DFT results

| Compound | Space group | Case | Theory | Remark | Result |
|---|---|---|---|---|---|
| L12 Pd3Ti | - | Fe at the Ti position, 1 out of 8 | DFT (PBEsol) | doubtful | DOS within ~0.4 eV of E_F 0.424 states/eV per atom |
| cubic BaCaInZn | F-43m, #216 | Hf at the Ca position, 1 out of 8 | TM | doubtful: it includes the strain energy of another functional's geometry | substitution energy 1.30 eV |
| (10-10)-oriented trigonal Co3Pt2Rh surface | P-3m1, #164 | 9.2 Å thick | DFT (PBEsol) | - | surface formation energy 2.38 J m-2 |
| Mo5WAl8 | Amm2 | - | DFT (PBEsol) | doubtful: the cell and its end members may not have kept one structure | E_mix (ref. W3Al4 and Mo3Al4, both I4/mmm) -2.780 meV atom⁻¹ |
| hexagonal BiS9SbSi3 | P63, #173 | - | HSE06 hybrid DFT | - | E_f -0.45 eV/atom |
| trigonal AgCo8Ni | P3m1, #156 | - | r2SCAN meta-GGA | - | E_f 0.11 eV/atom |
| CoFeZn | - | film, in (110) orientation,, ~10 Å thick, outermost Co replaced by Ni | HSE06 hybrid DFT | - | net magnetic moment μ 1.53 Bohr magnetons per atom |
| (110)-oriented cubic HfIrMoZr surface | F-43m, #216 | 4.6 Å thick | r2SCAN meta-GGA | - | average nearest-neighbor distance 2.682 Å; film thickness (nucleus to nucleus) 2.340 Å; minimum interatomic distance 2.651 Å |
| Mg2Pd4Sn3 | C2/m | - | DFT (PBEsol) | - | mean atomic volume 18.1 Å3/atom |
| tetragonal AgTi2 | I4/mmm, #139 | Si at the Ti position, 1 out of 18 | SCAN+rVV10 | - | DOS within ~0.4 eV of E_F 0.740 states/eV per atom |
| (11-20)-oriented rhombohedral Al3In2P3Sb2 surface | R3m, #160 | 4.2 Å thick | r2SCAN meta-GGA | - | E_vac − E_VBM 5.62 eV |
| tetragonal AgScY2 | P4/mmm, #123 | - | r2SCAN meta-GGA | - | mean atomic volume 26.6 Å3/atom |
| rhombohedral C5Hf2MoZr2 | R3m, #160 | neutral vacant C site (site 4 of 5), 30 atoms/cell | PBEsol+DMFT | - | maximum long-time d-shell magnetic moment in the paramagnetic phase 0.093 μ_B; instantaneous d-shell moment (maximum over sites) 1.723 μ_B |
| C15 Co2Ti | Fd-3m, #227 | Nb at the Ti position, 1 out of 8 | SOGGA11 | - | DOS within ~0.4 eV of E_F 1.605 states/eV per atom |
| ScCrO3 | Pnma | (001) surface, 5.0 Å film | HSE06 hybrid DFT | not the ground state | calculated energy band gap 3.29 eV |
| rhombohedral AsNaTe2Zr2 | R-3m, #166 | Ta at the Zr position, 1 out of 8 | r2SCAN+SOC | - | substitution energy 2.26 eV |